## surface reaction CH₃CH(CH₃)OH* → CH₃CH(CH₃)O* + H* over Rh(111) in the presence of 1.9 adsorbed acac groups per nm², 1.57 nm² cell, acac: acetylacetonate
optB88-vdW//rev-vdW-DF2 results
remark: the same calculation in rev-vdW-DF2 missed its lab check on clean surfaces' barriers; the barrier may be too high, as the path starts above the reactants' lowest state; the clean surface's cell may differ in width
ΔE_a,app (covered − clean), with gas-phase reference states: -0.02 eV

## Cl loss from adsorbed AlCl₃ to give AlCl₂* and Cl* on the Al/Ni termination of NiAl(110) after preadsorption of 8.5 CO/nm², cell cross-section 0.94 nm^2
optB88-vdW//rev-vdW-DF2 results
remark: the same calculation in rev-vdW-DF2 missed its lab check on clean surfaces' barriers; the barrier may be too high, as the path starts above the reactants' lowest state; the saddle has no imaginary mode on a rigid slab; it binds differently on the clean surface
ΔE_a,app (covered − clean), with gas-phase reference states: 0.95 eV

## reaction Ru(Me-amd)2(CO)2* → Ru(CH3NC(CH3)NCH2)(Me-amd)(CO)2* + H* on Al-terminated RuAl(100) precovered with 4.3 C2H5 per nm², 1.61 nm² cell, Me-amd: N,N'-dimethylacetamidinate
rev-vdW-DF2 results
remark: this method missed its lab check on clean surfaces' barriers; it binds differently on the clean surface
ΔE_a,app (covered − clean), with gas-phase reference states: 1.17 eV

## reaction Mo(C₆H₆)₂* → Mo(cyclo[CCHCHCHCHCH])(C₆H₆)* + H* on Mo(321) precovered with 10.8 NH per nm², cell cross-section 1.67 nm^2
RPBE//rev-vdW-DF2 results
remark: the clean surface was searched harder than the layer; it binds differently on the clean surface
ΔE_a,app (covered − clean), with gas-phase reference states: 3.37 eV

## the reaction Ir(MeCp)(cod)* → Ir(cod)* + (MeCp)* on Ir(211) precovered with 5.5 H per nm², 1.82 nm² cell, cod: 1,5-cyclooctadiene
r²SCAN+rVV10//rev-vdW-DF2 results
remark: the same calculation in rev-vdW-DF2 missed its lab check on clean surfaces' barriers; it binds differently on the clean surface; the top lies below the separated reactants or products
ΔE_a,app (covered − clean), with gas-phase reference states: 1.09 eV

## reaction Ni(CH2CHCH2)(Cp)* → Ni(Cp)* + CH2CHCH2* on Ni/Si-terminated NiSi(111) precovered with 1.7 CH2CHCH2 per nm², cell cross-section 1.16 nm^2
rev-vdW-DF2 results
remark: this method missed its lab check on clean surfaces' barriers; only an estimate, as no saddle converged; it binds differently on the clean surface
ΔE_a,app (covered − clean), with gas-phase reference states: 0.03 eV

## the reaction Ru(hfac)2(CO)2* → Ru(hfac)2(CO)* + CO* on Ru(0001) precovered with 15.7 Zn per nm², 1.59 nm² cell, hfac: hexafluoroacetylacetonate
rev-vdW-DF2 results
remark: this method missed its lab check on clean surfaces' barriers; it binds differently on the clean surface
ΔE_a,app (covered − clean), with gas-phase reference states: 4.34 eV

## AlI₃* dissociation to AlI₂* + I* on the (110) face of Al-terminated Al₃Ti carrying 3.6 CH₃CH(CH₃)O per nm², cell cross-section 1.4 nm^2
r²SCAN+rVV10//rev-vdW-DF2 results
remark: the same calculation in rev-vdW-DF2 missed its lab check on clean surfaces' barriers; the saddle has no imaginary mode on a rigid slab; the layer rearranges into a higher form than its reference, and a lower one may exist; the top lies below the separated reactants or products
ΔE_a,app (covered − clean), with gas-phase reference states: 1.24 eV

## reaction H₂* → 2 H* on Si-terminated tetragonal WSi₂(112) precovered with 9.6 Cl per nm², cell cross-section 1.24 nm^2
rev-vdW-DF2 results
remark: this method missed its lab check on clean surfaces' barriers; the barrier may be far too high, as the path may not begin at the reactant's lowest pose; the saddle has no imaginary mode on a rigid slab; the surface itself rearranges; counts from the reactant's rearranged layer; the search may have missed a lower arrangement of the layer; may include a further rebuilding of the surface; DFT didn't follow the whole path; it binds differently on the clean surface
ΔE_a,app (covered − clean), with gas-phase reference states: 0.02 eV

## the reaction SiH3N(CH3)2* → N(CH3)2* + SiH3* on Si-terminated TaSi2(10-12) precovered with 15.7 F per nm², 1.53 nm² cell
optB88-vdW//rev-vdW-DF2 results
remark: the same calculation in rev-vdW-DF2 missed its lab check on clean surfaces' barriers; the layer has a lower arrangement that the search missed; the barrier may be too high, as the path starts above the reactants' lowest state; the surface itself rearranges; counts from the reactant's rearranged layer; the top may be too high, as its layer is in a higher form than the reactant's; the search may have missed a lower arrangement of the layer; may include a further rebuilding of the surface; only an estimate, as no saddle converged; it binds differently on the clean surface
ΔE_a,app (covered − clean), with gas-phase reference states: 2.24 eV

## reaction Si₃H₈* → SiH₃SiHSiH₃* + H* on Si-terminated tetragonal MoSi₂(112) precovered with 1.8 C₆H₆ per nm², cell cross-section 1.65 nm^2
r²SCAN+rVV10//rev-vdW-DF2 results
remark: the same calculation in rev-vdW-DF2 missed its lab check on clean surfaces' barriers; the clean surface's cell may differ in width; it binds differently on the clean surface
ΔE_a,app (covered − clean), with gas-phase reference states: 0.17 eV

## SiH₃Cl* → SiH₂Cl* + H* step on CoSi₂(111) with Si termination and 3.4 EtCp per nm² preadsorbed, cell cross-section 1.49 nm^2
optB88-vdW//rev-vdW-DF2 results
remark: the same calculation in rev-vdW-DF2 missed its lab check on clean surfaces' barriers; the layer has a lower arrangement that the search missed; the clean surface's cell may differ in width; DFT didn't follow the whole path; the clean surface's value is doubtful; it binds differently on the clean surface
ΔE_a,app (covered − clean), with gas-phase reference states: 1.00 eV